Calculated properties

- YPt$_{9}$In$_{2}$ (P4/mmm): DFT (r2SCAN) interband ε$_{2}$ at 3 eV 14, interband ε$_{2}$ at 5 eV 7.7
- Pd$_{3}$CuSb$_{8}$ (R$\bar{3}$): DFT (r2SCAN) interband ε$_{2}$ at 3 eV 17, interband ε$_{2}$ at 5 eV 5.0
- Zr10Ir3Pt3 (P-62m): DFT (r2SCAN) interband ε$_{2}$ at 0.5 eV 70, interband ε$_{2}$ at 0.75 eV 41, interband ε$_{2}$ at 1 eV 34, interband ε$_{2}$ at 1.25 eV 32, interband ε$_{2}$ at 1.5 eV 30, interband ε$_{2}$ at 2 eV 25
- C14 MoBe2 (P63/mmc): DFT (r2SCAN) interband ε$_{2}$ at 3 eV 20, interband ε$_{2}$ at 5 eV 7.9
- CrMn$_{5}$Co$_{2}$ (I4/mmm): DFT (r2SCAN) interband ε$_{2}$ at 0.5 eV 23, interband ε$_{2}$ at 0.75 eV 27, interband ε$_{2}$ at 1 eV 29, interband ε$_{2}$ at 1.25 eV 34, interband ε$_{2}$ at 1.5 eV 28, interband ε$_{2}$ at 2 eV 24
- CaMgIn$_{2}$ (P4/mmm): DFT (r2SCAN) interband ε$_{2}$ at 3 eV 13, interband ε$_{2}$ at 5 eV 3.2
- Fe$_{3}$Zn (Cmmm): DFT (r2SCAN) interband ε$_{2}$ at 3 eV 15, interband ε$_{2}$ at 5 eV 6.6
- La2NiAl10 (I4/mmm): DFT (r2SCAN) interband ε$_{2}$ at 0.5 eV 65, interband ε$_{2}$ at 0.75 eV 48, interband ε$_{2}$ at 1 eV 37, interband ε$_{2}$ at 1.25 eV 32, interband ε$_{2}$ at 1.5 eV 35, interband ε$_{2}$ at 2 eV 28
- Ba$_{2}$Ni$_{5}$Si$_{4}$ (C2/m): DFT (r2SCAN) interband ε$_{2}$ at 3 eV 8.1, interband ε$_{2}$ at 5 eV 6.8
- GeV$_{4}$Se$_{4}$S$_{4}$ (F$\bar{4}$3m): DFT (r2SCAN) interband ε$_{2}$ at 3 eV 10, interband ε$_{2}$ at 5 eV 8.3
- Hf$_{2}$Pd$_{2}$Au$_{2}$InAl (P$\bar{4}$m2): DFT (r2SCAN) interband ε$_{2}$ at 3 eV 10, interband ε$_{2}$ at 5 eV 11
- TaW3B4 (Pmm2): DFT (r2SCAN) interband ε$_{2}$ at 3 eV 13, interband ε$_{2}$ at 5 eV 13
- Mg$_{7}$In$_{2}$Ga$_{2}$ (C2/m): DFT (r2SCAN) interband ε$_{2}$ at 3 eV 7.2, interband ε$_{2}$ at 5 eV 1.4
- HfZr$_{2}$Pt (P4/mmm): DFT (r2SCAN) interband ε$_{2}$ at 3 eV 12, interband ε$_{2}$ at 5 eV 13
- Pt2AlSi (P4mm): DFT (r2SCAN) interband ε$_{2}$ at 0.5 eV 6.0, interband ε$_{2}$ at 0.75 eV 9.1, interband ε$_{2}$ at 1 eV 12, interband ε$_{2}$ at 1.25 eV 14, interband ε$_{2}$ at 1.5 eV 18, interband ε$_{2}$ at 2 eV 13
- Ba$_{2}$LaFe$_{2}$O$_{7}$ (I4/mmm): r2SCAN+U interband ε$_{2}$ at 3 eV 2.2, interband ε$_{2}$ at 5 eV 1.7
- Sb$_{4}$As$_{2}$Se$_{3}$ (C2/m): r2SCAN+rVV10 interband ε$_{2}$ at 0.5 eV 77, interband ε$_{2}$ at 0.75 eV 48, interband ε$_{2}$ at 1 eV 37, interband ε$_{2}$ at 1.25 eV 35, interband ε$_{2}$ at 1.5 eV 35, interband ε$_{2}$ at 2 eV 27
- YCoAl4 (Pmma): DFT (r2SCAN) interband ε$_{2}$ at 0.5 eV 23, interband ε$_{2}$ at 0.75 eV 20, interband ε$_{2}$ at 1 eV 28, interband ε$_{2}$ at 1.25 eV 39, interband ε$_{2}$ at 1.5 eV 44, interband ε$_{2}$ at 2 eV 25
- Sc$_{4}$Rh$_{2}$CuGa (R$\bar{3}$m): DFT (r2SCAN) interband ε$_{2}$ at 3 eV 9.2, interband ε$_{2}$ at 5 eV 12
- AgGa8Al5 (I-4): DFT (r2SCAN) interband ε$_{2}$ at 0.5 eV 200, interband ε$_{2}$ at 0.75 eV 133, interband ε$_{2}$ at 1 eV 99, interband ε$_{2}$ at 1.25 eV 72, interband ε$_{2}$ at 1.5 eV 57, interband ε$_{2}$ at 2 eV 40
- Ag$_{6}$AuBi (P$\bar{6}$m2): DFT (r2SCAN) interband ε$_{2}$ at 0.5 eV 98, interband ε$_{2}$ at 0.75 eV 95, interband ε$_{2}$ at 1 eV 40, interband ε$_{2}$ at 1.25 eV 37, interband ε$_{2}$ at 1.5 eV 31, interband ε$_{2}$ at 2 eV 13
- Pd$_{3}$Cu$_{4}$Au (P4/mmm): DFT (r2SCAN) interband ε$_{2}$ at 3 eV 9.5, interband ε$_{2}$ at 5 eV 5.2
- CaAg$_{4}$Al (Cmmm): DFT (r2SCAN) interband ε$_{2}$ at 3 eV 3.3, interband ε$_{2}$ at 5 eV 4.5
- ZrNb$_{4}$Mn$_{5}$ (P4/mmm): DFT (r2SCAN) interband ε$_{2}$ at 3 eV 22, interband ε$_{2}$ at 5 eV 14
- La$_{4}$Pd$_{3}$Te$_{8}$ (P$\bar{4}$m2): r2SCAN+rVV10 interband ε$_{2}$ at 3 eV 11, interband ε$_{2}$ at 5 eV 8.5
- YMg$_{2}$S$_{3}$ (P$\bar{3}$m1): DFT (r2SCAN) interband ε$_{2}$ at 0.5 eV 0.00, interband ε$_{2}$ at 0.75 eV 0.02, interband ε$_{2}$ at 1 eV 0.15, interband ε$_{2}$ at 1.25 eV 0.31, interband ε$_{2}$ at 1.5 eV 0.36, interband ε$_{2}$ at 2 eV 2.3
- Au$_{8}$Sn$_{3}$ (C2/m): DFT (r2SCAN) interband ε$_{2}$ at 3 eV 10, interband ε$_{2}$ at 5 eV 5.0
- La$_{2}$PtGa$_{3}$ (Pmm2): DFT (r2SCAN) interband ε$_{2}$ at 0.5 eV 59, interband ε$_{2}$ at 0.75 eV 50, interband ε$_{2}$ at 1 eV 35, interband ε$_{2}$ at 1.25 eV 28, interband ε$_{2}$ at 1.5 eV 20, interband ε$_{2}$ at 2 eV 11
- ZrIr$_{6}$Zn$_{5}$ (Cmmm): DFT (r2SCAN) interband ε$_{2}$ at 0.5 eV 65, interband ε$_{2}$ at 0.75 eV 36, interband ε$_{2}$ at 1 eV 20, interband ε$_{2}$ at 1.25 eV 14, interband ε$_{2}$ at 1.5 eV 13, interband ε$_{2}$ at 2 eV 16
- Y$_{2}$Ni$_{3}$Al (P6$_{3}$/mmc): DFT (r2SCAN) interband ε$_{2}$ at 0.5 eV 45, interband ε$_{2}$ at 0.75 eV 39, interband ε$_{2}$ at 1 eV 41, interband ε$_{2}$ at 1.25 eV 31, interband ε$_{2}$ at 1.5 eV 28, interband ε$_{2}$ at 2 eV 25
- Y$_{4}$GaSe$_{3}$ (Cmmm): DFT (r2SCAN) interband ε$_{2}$ at 3 eV 5.8, interband ε$_{2}$ at 5 eV 5.8
- Y$_{2}$MgGeC (P4/mmm): DFT (r2SCAN) interband ε$_{2}$ at 3 eV 13, interband ε$_{2}$ at 5 eV 6.9